Simulation summary

formula	symmetry	system	theory	remark	result
ScHfSn intermetallic	P63/mmc	-	Meep, on r2SCAN	-	ER of the wire-grid polarizer (WGP) at 248 nm 33.7 dB; transmittance of the wire-grid polariser at a wavelength of 248 nm 45 %
TaMn2Pt9 intermetallic	P4/mmm	-	Meep, on r2SCAN	-	ER of the wire-grid polarizer (WGP) at 248 nm 23.7 dB; transmittance of the wire-grid polariser at a wavelength of 248 nm 51 %
Ca3ZnSi2	Pnma	-	Meep, on r2SCAN	-	ER of the wire-grid polarizer (WGP) at 248 nm 21.9 dB; transmittance of the wire-grid polariser at a wavelength of 248 nm 44 %
neodymium cobalt silicide (NdCoSi)	P4/nmm	-	Meep, on r2SCAN	-	ER of the wire-grid polarizer (WGP) at 248 nm 32.4 dB; transmittance of the wire-grid polariser at a wavelength of 248 nm 44 %
NbCoSn	F-43m	-	Meep, on r2SCAN with the gap of HSE06	-	ER of the wire-grid polarizer (WGP) at 248 nm 30.7 dB; transmittance of the wire-grid polariser at a wavelength of 248 nm 48 %
MgMnF6	R-3	-	Meep, on r2SCAN+U with the gap of HSE06	-	ER of the wire-grid polarizer (WGP) at 248 nm 0.0 dB; transmittance of the wire-grid polariser at a wavelength of 248 nm 99 %
Zr6ZnBi2 intermetallic	P-62m	-	Meep, on r2SCAN	-	ER of the wire-grid polarizer (WGP) at 248 nm 28.9 dB; transmittance of the wire-grid polariser at a wavelength of 248 nm 45 %
MnP-type palladium monogermanide	Pnma	-	Meep, on r2SCAN	-	ER of the wire-grid polarizer (WGP) at 248 nm 28.8 dB; transmittance of the wire-grid polariser at a wavelength of 248 nm 47 %
YRhIn5	P4/mmm	-	Meep, on r2SCAN	-	ER of the wire-grid polarizer (WGP) at 248 nm 21.9 dB; transmittance of the wire-grid polariser at a wavelength of 248 nm 48 %
layered perovskite Sr2VO4	-	-	Meep, on r2SCAN	-	ER of the wire-grid polarizer (WGP) at 248 nm 13.4 dB; transmittance of the wire-grid polariser at a wavelength of 248 nm 58 %
Ba6Ag2Zn intermetallic	Fmmm	-	Meep, on r2SCAN	-	ER of the wire-grid polarizer (WGP) at 248 nm 9.3 dB; transmittance of the wire-grid polariser at a wavelength of 248 nm 33 %
gadolinium tungsten oxide (Gd6WO12)	R-3	-	Meep, on r2SCAN with the gap of HSE06	-	ER of the wire-grid polarizer (WGP) at 248 nm 6.7 dB; transmittance of the wire-grid polariser at a wavelength of 248 nm 79 %
TiFeAs	P-62m	gap: HSE06, wavelength: 248, period: 100, width: 30, height: 150	an index that was given by hand	with an index that was given by hand	ER of the wire-grid polarizer (WGP) at 248 nm 28.6 dB; transmittance of the wire-grid polariser at a wavelength of 248 nm 47 %; refractive index n of the film at 248 nm 1.92; extinction coefficient k of the film at 248 nm 2.49
Pd2InSn2 intermetallic	P4/mbm	-	Meep, on r2SCAN	-	ER of the wire-grid polarizer (WGP) at 248 nm 23.6 dB; transmittance of the wire-grid polariser at a wavelength of 248 nm 49 %
Sc5Zr4N10	C2/m	-	Meep, on r2SCAN	-	ER of the wire-grid polarizer (WGP) at 248 nm 30.6 dB; transmittance of the wire-grid polariser at a wavelength of 248 nm 46 %
barium neptunium oxide (Ba2NpO5)	C2/c	-	Meep, on r2SCAN with the gap of HSE06	-	ER of the wire-grid polarizer (WGP) at 248 nm 0.9 dB; transmittance of the wire-grid polariser at a wavelength of 248 nm 97 %
L21 Co2FeIn	-	-	Meep, on r2SCAN	-	ER of the wire-grid polarizer (WGP) at 248 nm 25.8 dB; transmittance of the wire-grid polariser at a wavelength of 248 nm 44 %
bismuth cobalt iron oxide (Bi2CoFeO6)	P4mm	-	Meep, on r2SCAN with the gap of HSE06	-	ER of the wire-grid polarizer (WGP) at 248 nm 19.8 dB; transmittance of the wire-grid polariser at a wavelength of 248 nm 53 %
La3ZnO6	Cmc21	-	Meep, on r2SCAN	-	ER of the wire-grid polarizer (WGP) at 248 nm 2.4 dB; transmittance of the wire-grid polariser at a wavelength of 248 nm 92 %
calcium tin iridium oxide (Ca2SnIrO6)	P21/c	-	Meep, on r2SCAN with the gap of HSE06	-	ER of the wire-grid polarizer (WGP) at 248 nm 7.9 dB; transmittance of the wire-grid polariser at a wavelength of 248 nm 68 %
strontium palladium arsenide (Sr3Pd2As3)	Cmcm	-	Meep, on r2SCAN	-	ER of the wire-grid polarizer (WGP) at 248 nm 25.1 dB; transmittance of the wire-grid polariser at a wavelength of 248 nm 45 %
calcium manganese oxide	Pnma	-	Meep, on r2SCAN+U+rVV10 with the gap of HSE06	-	ER of the wire-grid polarizer (WGP) at 248 nm 35.2 dB; transmittance of the wire-grid polariser at a wavelength of 248 nm 44 %
La2Cu2Tl intermetallic	Cmmm	gap: HSE06, wavelength: 248, period: 100, width: 30, height: 150	Meep, on PBEsol	-	ER of the wire-grid polarizer (WGP) at 248 nm 20.6 dB; transmittance of the wire-grid polariser at a wavelength of 248 nm 45 %
MoAl12 intermetallic	Im-3	-	Meep, on r2SCAN	-	ER of the wire-grid polarizer (WGP) at 248 nm 25.1 dB; transmittance of the wire-grid polariser at a wavelength of 248 nm 62 %
copper mercury oxide (Cu2HgO4)	I41/a	-	Meep, on r2SCAN with the gap of HSE06	-	ER of the wire-grid polarizer (WGP) at 248 nm 19.6 dB; transmittance of the wire-grid polariser at a wavelength of 248 nm 43 %
NiFeNbO4F2	Pm	-	Meep, on r2SCAN+U with the gap of HSE06	-	ER of the wire-grid polarizer (WGP) at 248 nm 17.3 dB; transmittance of the wire-grid polariser at a wavelength of 248 nm 57 %
Mg2CoGa3 intermetallic	Cmcm	-	Meep, on r2SCAN	-	ER of the wire-grid polarizer (WGP) at 248 nm 25.1 dB; transmittance of the wire-grid polariser at a wavelength of 248 nm 58 %
tetragonal SRO327	-	-	Meep, on r2SCAN	-	ER of the wire-grid polarizer (WGP) at 248 nm 10.2 dB; transmittance of the wire-grid polariser at a wavelength of 248 nm 65 %
potassium iron oxide (K2Fe4O7)	P-31m	-	Meep, on r2SCAN+U with the gap of HSE06	-	ER of the wire-grid polarizer (WGP) at 248 nm 20.8 dB; transmittance of the wire-grid polariser at a wavelength of 248 nm 53 %
MgPt3Ga3 intermetallic	Ia-3d	gap: HSE06, wavelength: 248, period: 100, width: 30, height: 150	Meep, on r2SCAN	-	ER of the wire-grid polarizer (WGP) at 248 nm 26.1 dB; transmittance of the wire-grid polariser at a wavelength of 248 nm 45 %
NiIrSbO6	P42nm	-	Meep, on r2SCAN+U with the gap of HSE06	-	ER of the wire-grid polarizer (WGP) at 248 nm 11.9 dB; transmittance of the wire-grid polariser at a wavelength of 248 nm 63 %
barium cadmium bismuth antimonide (Ba3Cd2Bi2Sb2)	C2/m	-	Meep, on r2SCAN+rVV10	-	ER of the wire-grid polarizer (WGP) at 248 nm 22.0 dB; transmittance of the wire-grid polariser at a wavelength of 248 nm 45 %